DFT results

- ZnLi2Au in F-43m: PET-OMat-S (machine-learned potential) enthalpy of formation -0.46 eV per atom
- Zn2CdSe2Te in P3m1: PET-OMat-S+D3(BJ) (machine-learned potential) enthalpy of formation -0.48 eV per atom
- InGaB2N4 in Amm2: DFT (PBEsol) (remark: doubtful) enthalpy of formation -0.31 eV per atom
- AuGeSiP3 in Cm: DFT (r2SCAN) enthalpy of formation -0.11 eV per atom
- TaRh5 in Cmmm: DFT (PBEsol) enthalpy of formation -0.39 eV per atom
- MoNi2Ru in P4/mmm: hybrid DFT (HSE06) enthalpy of formation 0.26 eV per atom
- Ti3HfCN3 in P4mm: MS1 enthalpy of formation -1.56 eV per atom
- Al3LiY3Ge2 in P-62m: hybrid DFT (HSE06) enthalpy of formation -0.70 eV per atom
- CuPdRhTi in Pmmm: DFT (r2SCAN) enthalpy of formation -0.59 eV per atom
- NbVGe4 in C2/m: DFT (PBEsol) enthalpy of formation -0.29 eV per atom
- BiAs2PS6 in Pm: MS1 (remark: doubtful: it includes the strain energy of another functional's geometry) enthalpy of formation -0.07 eV per atom
- Mg4TaVAs6 in Cm: DFT (PBEsol) enthalpy of formation -0.18 eV per atom
- La2SbSe in P4/mmm: DFT-LDA enthalpy of formation -1.65 eV per atom
- LiCsS in R-3m: DFT (PBEsol) enthalpy of formation -1.07 eV per atom
- Sc3Rh3Fe2CoCd3 in Imm2: optB86b-vdW (remark: doubtful: it includes the strain energy of another functional's geometry) enthalpy of formation -0.22 eV per atom
- TiInSi in Cmcm: DFT (PBEsol) enthalpy of formation -0.32 eV per atom
- HfSi3C4 in P-4m2: hybrid DFT (HSE06) enthalpy of formation -0.14 eV per atom
- AgPdEr2 in P4/mmm: DFT (PBEsol) enthalpy of formation -0.63 eV per atom
- Mo2ZrSiC4 in P3m1: hybrid DFT (HSE06) enthalpy of formation 0.12 eV per atom
- BiSAt in P2_1/m: r²SCAN+D3(BJ)+SOC enthalpy of formation -0.30 eV per atom
- AlGa5N2As4 in P3m1: DFT (r2SCAN) enthalpy of formation -0.24 eV per atom
- CuZr2As4 in P-4m2: PET-OMat-S (machine-learned potential) enthalpy of formation -0.68 eV per atom
- W4Se3STe4 in Cm: SCAN (remark: doubtful: it includes the strain energy of another functional's geometry) enthalpy of formation -0.28 eV per atom
- Al5Mo3 in Cmmm: DFT-LDA (remark: doubtful: it includes the strain energy of another functional's geometry) enthalpy of formation -0.16 eV per atom